Calculated properties

* B3 BeTe, Fe_Be, substitution level 1/16: PET-OMat-S (machine-learned potential) substitution energy 1.60 eV
* (100) tetragonal GaRhLa surface (space group P4/nmm, No. 129), film 6.4 angstroms in thickness: WC density of electronic states g(E) within roughly 0.2 eV on either side of the Fermi level 0.716 states/eV per atom